DFT-r2SCAN gives an O atom (bonded to 1 In and 2 Ga; 2.54 Å from the defect) at an O vacancy (charge +2; the missing O was bonded to 2 Ga and 1 Zn; nearest metals Zn at 2.8 Å, Ga at 3.0 Å, Ga at 3.1 Å, Ga at 3.1 Å and Zn at 3.1 Å) in underdense amorphous InGaZnO4 of density 5.24 g/cm³ (remark: such values missed their lab check; a learned potential made the glass; includes a lasting rearrangement of the glass) a NQCC C_Q for ¹⁷O of 4.18 MHz and a quadrupolar asymmetry parameter η_Q of 0.48.